Calculated properties

crystal  symmetry  case  theory  remark  result
perovskite-phase KTaO3 with Na occupying 4 of the K sites in 8 formula units  -  single SQS, relaxed to zero stress  r²SCAN+rVV10  not checked against measurements  E − 0.5 E(perovskite KTaO3) − 0.5 E(perovskite NaTaO3) 78.0 meV per formula unit
vapor-phase ligand metathesis of MoOF4 with BCl3 giving MoOClF3 and BCl2F  -  -  transition-state theory with Eckart tunneling on CCSD(T)//ωB97X-D3(BJ)  not checked against measurements; its basis overbinds saddles with such heavy atoms, so the barrier is probably too low  common logarithm of the high-pressure limiting rate coefficient in cm³ molecule⁻¹ s⁻¹ at 100 °C -15.7; common logarithm of the high-pressure limiting rate coefficient in cm³ molecule⁻¹ s⁻¹ at 200 °C -15.5; common logarithm of the high-pressure limiting rate coefficient in cm³ molecule⁻¹ s⁻¹ at 300 °C -15.3; common logarithm of the high-pressure limiting rate coefficient in cm³ molecule⁻¹ s⁻¹ at 400 °C -15.2
amorphous Ga2O3  -  Ga atom (with a share of the trapped electrons; neighbours O at 1.85, 1.93 and 1.99 Å; nearest metal Ga at 2.47 Å; 1.46 Å from the defect) at an O vacancy with one H 2.4 Å away (charge -1; as H on metal; the missing O was bonded to 4 Ga; the metals nearest to the vacant site are Ga at 1.2 Å, Ga at 1.5 Å, Ga at 3.2 Å, Ga at 3.4 Å and Ga at 3.4 Å)  r2SCAN  such values missed their lab check; a learned potential made the glass; metals trap two of the electrons  ⁷¹Ga quadrupolar coupling constant C_Q 25.2 MHz; EFG tensor asymmetry 0.44
HfSiO4  I41/amd  Be on Si's site  DD-RSH-CAM  -  charge-state transition level (0/1−) referenced to the VBM 2.57 eV; charge-state transition level (0/1−) under the CBM 6.33 eV; charge-state transition level (1−/2−) referenced to the VBM 3.05 eV; charge-state transition level (1−/2−) under the CBM 5.85 eV
α-cristobalite SiO2(101) with 4.9 single silanols per nm²  -  reaction O-Si(SiCl3)Cl2* + NH3 → O-SiCl2(NH2)* + SiHCl3 (co-reactant's ligand exchange; following O-H* + Si2Cl6 → O-Si(SiCl3)Cl2* + HCl; the grafted Si is bonded to one O of the surface; SiCl3 = trichlorosilyl), 1.63 nm² cell  HSE06-D3(BJ)//r²SCAN+rVV10  r2SCAN+rVV10 missed its lab check on barriers  intrinsic activation energy (adsorbed state to transition state) 1.09 eV; ΔETS (vs. separated reactants) 0.44 eV; backward activation energy from the adsorbed product complex 1.39 eV
Ir(111), with a quarter layer of O in fcc hollows (2×2)  -  In atom (bonded to 3 Cl, and to 3 Ir of the surface) of intact adsorbed InCl3, coverage 0.98 per nm²  r²SCAN+rVV10  partly dissociated, with a bond stretched by over 18%  length of the shortest indium–chlorine bond 2.30 Å; longest In–Cl bond length 2.78 Å; minimum adsorbate–substrate bond length d(In–Ir) 2.66 Å; max. In-Ir bond length (adsorbate-substrate) 2.89 Å; z coordinate relative to the highest non-hydrogen atom of the slab without adsorbate 1.1 Å
AlSb (F-43m) with Ge on 6.25% of the Sb sites (1.1×10²¹ cm⁻³)  -  periodic array of neutral dopants, at the undoped r2SCAN+rVV10 lattice  r2SCAN  not checked against measurements  SOC-induced change in E_VBM − EF (undoped host, rigid-band approximation, same hole concentration) 0.159 eV
Ge  Fd-3m  ordered alloy with Pb substituting for 1 of 16 Ge atoms, charge-neutral Ge15Pb cell with F-43m symmetry, sheared on the (111) plane in the [11-2] direction, remaining stresses relaxed to zero  r2SCAN  -  deformation energy (1.4% strain in shear) 0.6 meV per atom; deformation energy (3.5% strain in shear) 3.6 meV per atom; deformation energy (7% strain in shear) 13.9 meV per atom; deformation energy (10.5% strain in shear) 29.8 meV per atom; deformation energy (14% strain in shear) 50.3 meV per atom; deformation energy (17.5% strain in shear) 74.3 meV per atom